- (001) Pd2Au4In3 surface (C2/c, monoclinic), 7.6 Å thick layer: HSE06 electron work function 4.6 eV
- V6AlFeN2 (Amm2, orthorhombic): AM05 density of electronic states g(E) within roughly 0.4 eV on either side of the Fermi level 0.894 states/eV per atom
- CaCo2P2 (P4/nmm), (100) surface, 11.5 Å film: BEEF-vdW (remark: doubtful: it includes the strain energy of another functional's geometry) specific surface energy 1.1 J m-2
- ordered In0.75Ga0.25N (R-3m, rhombohedral), neutral N monovacancy (V_N) (next to 3 Ga and 3 In), 32-site supercell: HSE06 theoretical max. energy gap near E_F 0.353 eV, theoretical gap between the highest occupied and lowest unoccupied levels 0.000 eV
- (100) Cr3Pd7 surface (C2/m, monoclinic), 13.5 Å thick layer: r2SCAN (remark: not the ground state) net magnetic moment μ 1.1 μB per atom
- Ga6Al2NP7 (R3m), S substituting for P (site 3 of 7), 1 in 21: LDA theoretical gap between the highest occupied and lowest unoccupied levels 0.000 eV
- CsH4AlO2F4 (C2/c, monoclinic), neutral F monovacancy (V_F) (site 1 of 2), 24-site supercell: PBEsol total spin magnetic moment of the cell 1 Bohr magnetons, maximum spin magnetic moment on a single atom 0.047 Bohr magnetons
- (100) VW surface (P4/nmm, tetragonal), 9.2 Å thick layer: rev-vdW-DF2 (remark: doubtful: it includes the strain energy of another functional's geometry) specific surface energy 3.7 J m-2
- (100) SrCuZn2Ga surface (Imm2, orthorhombic), 8.5 Å thick layer: r2SCAN density of electronic states g(E) within roughly 0.2 eV on either side of the Fermi level 0.540 states/eV per atom
- ordered Ga0.125Al0.875P0.375As0.625 (Pm, monoclinic), neutral As monovacancy (V_As) (site 4 of 5), 32-site supercell: DD-RSH-CAM theoretical max. energy gap near E_F 0.920 eV, theoretical gap between the highest occupied and lowest unoccupied levels 0.533 eV, maximum spin magnetic moment on a single atom 0.095 Bohr magnetons
- (110) HfTiMoCo surface (F-43m, cubic), 8.8 Å thick layer: MS-B86bl density of electronic states g(E) within roughly 0.2 eV on either side of the Fermi level 1.068 states/eV per atom
- TaVMo2O11 (R3m, rhombohedral), 2D sheet, number of layers: 2: HSE03 (remark: doubtful) EA 7.9 eV
- Sc4ZrNi2Bi (Fmmm): PBEsol density of electronic states g(E) within roughly 0.4 eV on either side of the Fermi level 1.111 states/eV per atom
- Ti5Te4 (I4/m), Mn substituting for Ti (12-fold site), 10% Mn: PBEsol+SOC (remark: doubtful) total spin magnetic moment of the cell 1.879 Bohr magnetons
- (110) SrAsH surface (P2_1/m, monoclinic), 15.8 Å thick layer: PBEsol specific surface energy 0.4 J m-2
- AcOCl (P4/nmm): PBEsol formation energy per atom -3.3 eV atom⁻¹
- zircon-type ZrSiO4, B at the Si position (B_Si), site fraction 1/8: r²SCAN+D3(BJ)-ATM total spin magnetic moment of the cell 1 Bohr magnetons, maximum spin magnetic moment on a single atom 0.181 Bohr magnetons
- Ti2InN, (11-20)-cut slab, thickness ≈ 9 Å, indices referred to the ordered cell, Ga substituted for the outermost In: PBEsol density of electronic states g(E) within roughly 0.2 eV on either side of the Fermi level 0.591 states/eV per atom
- Cs2RuCl5Br (I4mm, tetragonal), neutral Ru monovacancy (V_Ru), 36-site supercell: PBEsol density of electronic states g(E) within roughly 0.4 eV on either side of the Fermi level 0.405 states/eV per atom, spin polarization near E_F -82.52 %, total spin magnetic moment of the cell 6 Bohr magnetons, maximum spin magnetic moment on a single atom 1.209 Bohr magnetons
- BaSrSnO4 (Cmcm, orthorhombic), Na at the Sr position (Na_Sr), site fraction 1/6: PBEsol total spin magnetic moment of the cell 0.918 Bohr magnetons, maximum spin magnetic moment on a single atom 0.066 Bohr magnetons
- Mg3Y3PdCuAl (P3, trigonal): r²SCAN+SOC density of electronic states g(E) within roughly 0.4 eV on either side of the Fermi level 0.689 states/eV per atom
- (100) La3Ir surface (Pnma, orthorhombic), 7.3 Å thick layer: HSEsol+SOC electron work function 2.8 eV
- Ni3AgCu2Sn2 (P-4m2, tetragonal): r2SCAN unit cell dimension a 3.927 Å, length of lattice vector c 7.243 Å
- Ge2TeS2 (Cc, monoclinic), neutral Ge monovacancy (V_Ge) (4-fold site), 30-atom cell, μ_i = μ_i(pure element): vdW-DF-C09 (remark: doubtful: it includes the strain energy of another functional's geometry) formation energy E_f 1.4 eV
- CeTiGe (P4/nmm, tetragonal): PBEsol net magnetic moment μ 0.1 μB per atom
- NiGe (P4/nmm), Cu substituting for Ni, 1 in 16: r2SCAN unit cell dimension a 3.303 Å, length of lattice vector c 4.787 Å, average nearest-neighbor distance at the 10-coordinate dopant site 2.602 Å, relative variation of the volume per atom 0.788 %
- (100) CdSbP surface (C2, monoclinic), 6.6 Å thick layer: LDA (remark: doubtful: it includes the strain energy of another functional's geometry) specific surface energy 0.7 J m-2
- (11-20) Ni2AuInSb surface (P3m1, trigonal), 8.5 Å thick layer: rVV10 density of electronic states g(E) within roughly 0.2 eV on either side of the Fermi level 0.557 states/eV per atom
- Ga2O3 (P6_3/mmc, hexagonal), neutral O monovacancy (V_O) (4-fold site), 40-site supercell: HSEsol theoretical max. energy gap near E_F 2.418 eV, theoretical gap between the highest occupied and lowest unoccupied levels 2.418 eV [experimental value: undoped Ga2O3 (monoclinic, C2/m): band gap = 4.9 eV]
- LaHBr2 (P6_3/mmc, hexagonal), 2D sheet, number of layers: 2: HSEsol theoretical smallest direct gap 5.014 eV
- ordered In0.75Al0.25As (R-3m, rhombohedral): rSCAN density of electronic states g(E) within roughly 0.4 eV on either side of the Fermi level 0.443 states/eV per atom
- ScIr2NiB (P4/mmm, tetragonal), neutral B monovacancy (V_B), 30-site supercell: PBEsol density of electronic states g(E) within roughly 0.4 eV on either side of the Fermi level 0.524 states/eV per atom